{"compound": "wurtzite ZnO alloyed with Cd at 8.33% of the cation sites", "system": "(0001) thin film under +2% biaxial strain, one quasirandom Zn44Cd4O48 supercell", "method": "DFT-LDA", "remark": "the same calculation in r2SCAN+rVV10 missed its lab check", "high-frequency dielectric constant perpendicular to the c axis": 5.46, "high-frequency dielectric constant parallel to the c axis": 5.36}
{"compound": "hydroxylated α-Al2O3 substrate, (0001) face, bridging OH site density 15.3 nm⁻²", "system": "reaction O-H* + (O)2BCl* → (O)3B* + HCl (later ligand exchange; following O-H* + BCl3 → O-BCl2* + HCl and then O-H* + O-BCl2* → (O)2BCl* + HCl; the grafted B is bonded to two O and one OH of the surface), A = 1.37 nm² per surface cell", "method": "RPBE//r2SCAN+rVV10", "remark": "not checked against measurements", "energy change of reaction, final state = separated products [eV]": -0.15, "surface reaction energy excluding product desorption [eV]": -0.28, "energy required to desorb the gaseous product [eV]": 0.13}
{"compound": "gas-phase ligand exchange Ti(N(CH3)2)2Cl2 + SiH2Cl2 → Ti(N(CH3)2)Cl3 + SiH2ClN(CH3)2", "method": "PW6B95-D3(BJ)//ωB97X-D3(BJ)", "remark": "not checked against measurements; a lower saddle may exist", "enthalpy change at 298 K from the separated reactants to the singlet activated complex of step 1 of 2 [kJ mol⁻¹]": 7.9}
{"compound": "Mg1 O1", "space_group": "Fm-3m", "system": "rhodium replacing magnesium, charge 0, spin 1/2, about D4h symmetry, nucleus: Mg with 6 O at 1.98 to 2.12 Å, 4.26 Å from the atom with the most spin, mean of 2 alike", "method": "r2SCAN on HSE06 geometries", "magnesium-25 quadrupole coupling constant eQV_zz/h [MHz]": -6.86, "Voronoi atomic spin population ρ [electrons]": 0.008}
{"compound": "(0001) surface of β-Si3N4 with 6.0 NH2 nm⁻² and 6.0 NH nm⁻²", "system": "etch step (*N)2SiF2 + HF(g) + NH3(g) → (*N)SiF3 + *NH + NH3(g) (HF breaking the Si-N back bond, with NH3 as the proton's relay; once the site has reacted with 1 HF; the site also has a dative bond to *NH2), surface area of 1.50 nm² per cell", "method": "RPBE//r2SCAN+rVV10", "remark": "not checked against measurements", "E_ads of both molecules together before reaction (negative if bound) [eV]": -0.80, "ΔE_rxn (separated reactants → separated products) [eV]": 0.36, "reaction energy with products still adsorbed, relative to the separated reactants [eV]": 0.30}
{"compound": "V_O near the SiO2/Si0.5Ge0.5(001) interface, Si0.5Ge0.5 strained to Si", "system": "0.9 Å into the Si0.5Ge0.5 from interface 1, total charge 0, reaction: Si-Si + H2O → Si-OH + H-Si", "method": "HSE", "remark": "one path at one site in one model; the bonds that change differ from those named; not checked against measurements", "activation energy of the reverse reaction [eV]": 1.44}
{"compound": "H–Si(100)(2×1) with one Si–H bond per dimer atom", "system": "band of the C-C stretch of CH2 bonded to C and Si (mixed with the C-C stretch of CH3 bonded to C; rock of CH3 bonded to C; the lower in wavenumber of 2 such; one mode per cell) at the reacting site after the step Si-H* + Si(nPr)Cl3 → Si-Si(nPr)Cl2* + HCl, in-plane cell area of 1.2 nm²", "method": "r2SCAN+rVV10", "remark": "the product may have lower forms", "harmonic vibrational frequency [cm-1]": 907, "harmonic frequency of the deuterated isotopologue (D replacing H) [cm-1]": 718}
{"compound": "Co(0001) surface carrying 19.0 adsorbed chlorine atoms per nm², with no termination before adsorption", "system": "reaction HCl(g) → Cl(surface) + 1/2 H2(g), surface area of 0.63 nm² per cell", "method": "r2SCAN+rVV10", "remark": "this method missed its lab check; a lower structure may exist; a rebuilt layer, which a real surface needn't reach", "average ΔE of reaction over the coverage range from zero to the present coverage [eV]": -0.82}
{"compound": "the reaction CH2C(O)CHC(O)O* + O* → CHC(O)CHC(O)O* + OH* on Rh(100)", "method": "rev-vdW-DF2", "C–H distance in the transition state, breaking bond [Å]": 1.53, "d(H–O) at the transition state for the incipient bond [Å]": 1.16, "absolute value of the transition-state imaginary frequency, frozen slab [cm-1]": 1177, "net Bader charge of the adsorbate at the transition state [e]": -1.78, "zero-point energy correction to the forward activation energy [eV]": -0.15}
{"compound": "amorphous In-Ga-Zn oxide (In:Ga:Zn = 2:1:2)", "system": "In atom (neighbours O at 2.10, 2.10, 2.15, 2.27, 2.34 and 2.34 Å; nearest metal Zn at 2.89 Å; 3.76 Å from the defect) at interstitial H (charge +1; as a hydroxyl; nearest metals Zn at 2.5 Å, Ga at 2.5 Å, Zn at 2.5 Å, In at 2.7 Å and In at 2.7 Å)", "method": "r2SCAN ΔSCF", "remark": "not checked against measurements; a learned potential made the glass; includes a lasting rearrangement of the glass; without the cell's charged background, about 0.2 eV higher per unit of positive charge", "In 3d core-level binding energy shift relative to the In average in the defect-free film [eV]": -0.09}
{"compound": "pristine (110) surface of rutile SnO2", "system": "ordered monolayer of the amine C18H39N (R-NH2 → RNH2*, R = octadecyl)", "method": "rev-vdW-DF2", "remark": "not checked against measurements; sensitive to the slab's thickness; a small difference, which magnifies errors", "differential reaction energy per molecule from 2.33 to 3.11 molecules/nm² (negative = favorable) [eV]": -2.5}
{"compound": "CoCp2 adsorbed on GaN(0001), with OH on three in four of the top Ga atoms and H2O on the rest", "system": "molecular adsorbate, areal density 0.95 nm⁻²", "method": "RPBE-D3//r2SCAN+rVV10", "remark": "not checked against measurements; the gap nearly closes, so it's sensitive to the cell and method; the slab has an unscreened polarization field; the surface is metastable, as it has a lower form", "ΔE_ads (negative means binding) [eV]": -0.66}
{"compound": "gaseous nBu", "system": "name: butyl radical", "method": "binary-encounter-Bethe (BEB) theory on G0W0 levels//ωB97X-D3(BJ)", "remark": "not checked against measurements", "electron energy at the ionization cross section maximum [eV]": 72}
{"compound": "non-crystalline In-Zn oxide of metal composition In:Zn = 1:1", "system": "Zn atom (bonded to 4 O at 1.92 to 2.03 Å) (the 2nd highest in coupling of 3 such), defect-free quenched configuration #7", "method": "r2SCAN with semicore states", "remark": "such values missed their lab check; a learned potential made the glass", "C_Q(⁶⁷Zn) [MHz]": -15.9}
{"compound": "TiN(111) with a full monolayer of NH in the next-layer N positions", "system": "reaction N-H* + AlMe2(OiPr) → N-AlMe(OiPr)* + CH4 (first ligand exchange), A = 0.93 nm² per surface cell", "method": "transition-state theory on rev-vdW-DF2//r2SCAN+rVV10", "remark": "r2SCAN+rVV10 missed its lab check on barriers", "log₁₀ of the first-order rate constant for reaction from the adsorbed state, in s⁻¹, at 100 °C": 2.9, "log₁₀ of the first-order rate constant for reaction from the adsorbed state, in s⁻¹, at 200 °C": 5.0, "log₁₀ of the first-order rate constant for reaction from the adsorbed state, in s⁻¹, at 300 °C": 6.3, "log₁₀ of the first-order rate constant for reaction from the adsorbed state, in s⁻¹, at 400 °C": 7.2}
{"compound": "non-crystalline Ga-Zn oxide of metal composition Ga:Zn = 1:2", "system": "Zn atom (bonded to 4 O; to 3 O without the defect; 3.81 Å from the defect) at an O vacancy holding one H (charge +1; as H on metal; the missing O was bonded to 1 Ga and 3 Zn; nearest metals Ga at 1.9 Å, Zn at 2.0 Å, Zn at 2.5 Å, Zn at 2.6 Å and Zn at 3.5 Å)", "method": "HSE06 on r2SCAN geometries", "remark": "such values missed their lab check; a learned potential made the glass", "C_Q(⁶⁷Zn) [MHz]": -20.9}
{"compound": "formation of WO(SiHCl2)Cl3 from WOCl4 and SiHCl via gas-phase insertion", "method": "ωB97M-V//ωB97X-D3(BJ)", "remark": "this method missed its lab check on transition metals' reaction enthalpies", "ΔH of reaction at 298 K [kJ mol⁻¹]": -217.8, "free enthalpy of reaction ΔrG at 100 °C and 1 bar [kJ mol⁻¹]": -157.3, "free enthalpy of reaction ΔrG at 200 °C and 1 bar [kJ mol⁻¹]": -140.3, "free enthalpy of reaction ΔrG at 300 °C and 1 bar [kJ mol⁻¹]": -123.4, "free enthalpy of reaction ΔrG at 400 °C and 1 bar [kJ mol⁻¹]": -106.5}
{"compound": "(100)-oriented Si0.5Ge0.5 in the 2×1 dimer reconstruction with one chemisorbed Cl at every dimer atom", "system": "F atom (bonded to Si of the surface; F-surface Si 1.61 Å) of reacted F2 (split into 2 × F (on Si)), areal coverage of 0.82 per square nanometer", "method": "HSE06 ΔSCF on r2SCAN+rVV10 geometries", "remark": "not checked against measurements; one random arrangement of the alloy; other products may be lower", "F 1s core-level shift (CLS) from F bonded to F in the free F2 molecule [eV]": -5.65}
{"compound": "Hf1 O2", "space_group": "Pca2_1", "system": "defect pair of lanthanum replacing hafnium and lanthanum replacing hafnium, charge -1, spin 1/2, about C1 symmetry, nucleus: Hf with 7 O at 1.99 to 2.23 Å, 2.2 Å from the atom with the most spin", "method": "HSE", "remark": "this charge is never the stable one; the defect's images may have set the spin's place; the electron may be partly the host's own; the isotropic part lacks core polarization", "isotropic hyperfine coupling constant of ¹⁷⁷Hf [MHz]": -24.1, "axial part (A∥ − A_iso)/2 of the ¹⁷⁷Hf hyperfine tensor [MHz]": -0.80}
{"compound": "Ru(10-11) substrate under thermal ALD of Ru (Ru(chd)(CO)3 dose, then O2, then H2)", "system": "doses: 10 Pa for 2 s then 100 Pa for 10 s then 100 Pa for 10 s, with 5 s purges, chd: 1,3-cyclohexadiene", "method": "a mean-field microkinetic model on RPBE//rev-vdW-DF2 (worse than guessing on published processes)", "remark": "this model missed its lab check; the precursor already loosens a ligand as it lands; the model has no sink for the precursor's carbon, so any that stays limits growth; saturation is unsure, as dense layers rebuild the surface; unlimited, CVD-like growth from an endless supply of gas", "net growth per cycle (GPC) of Ru at 100 °C [atoms/nm²]": 19, "net growth per cycle (GPC) of Ru at 200 °C [atoms/nm²]": 2500}
{"compound": "α-Ga2O3 (R-3c) with 1.56 % of the Ga atoms substituted by Ti, i.e. 6.5×10²⁰ Ti per cm³", "system": "neutral-dopant supercell, cell held at the pristine r2SCAN lattice, point symmetry 1 at the site, spin-orbit coupling omitted", "method": "r²SCAN", "remark": "the same calculation in HSE06 missed its lab check; another form is close in energy, and other methods may prefer it; dopant states pin the Fermi level, so the carrier count is an estimate", "c-axis optical effective mass of the undoped host at the same electron density in the rigid-band approximation [m_e]": 0.283, "optical effective mass normal to c of the undoped host at the same electron density in the rigid-band approximation [m_e]": 0.274}
{"compound": "gaseous NbCl4(NCO)", "system": "name: tetrachloro(isocyanato)niobium", "method": "CCSD(T)//ωB97X-D3(BJ)", "remark": "not checked against measurements", "ionisation energy (vertical) [eV]": 11.01, "adiabatic IP [eV]": 10.09, "vertical electron affinity EA_v [eV]": 2.82, "adiabatic electron affinity [eV]": 3.20, "VDE (anion) [eV]": 3.44}
{"compound": "monatomic hydrogen adsorbed on the Si-terminated (112) facet of tetragonal-phase WSi2 after adsorption of 7.2 nitrogen atoms per square nanometer", "system": "in-plane cell area 1.24 nm²", "method": "rev-vdW-DF2", "remark": "the surface itself rearranges", "smallest bond length between H of the adsorbate and Si of the surface [Å]": 1.50}
{"compound": "4H-SiC (P63mc) with Tl on 1.56% of the C sites (7.6×10²⁰ cm⁻³)", "system": "periodic array of neutral dopants, site beside 4 Si (hexagonal), at the undoped r2SCAN lattice, site symmetry 3m, no spin-orbit coupling", "method": "r²SCAN", "remark": "not checked against measurements; another form is close in energy, and other methods may prefer it", "theoretical mean energy of the minority-spin Tl p level in the gap relative to the VBM [eV]": 1.62, "theoretical minority-spin Tl p in-gap band minimum relative to the VBM [eV]": 1.25, "theoretical top of the minority-spin Tl p impurity band in the band gap, measured from the valence band maximum [eV]": 2.01, "occupation of the in-gap Tl p level in the minority-spin channel [%]": 67, "percentage of the minority-spin Tl p in-gap level residing on the Tl atom [%]": 31}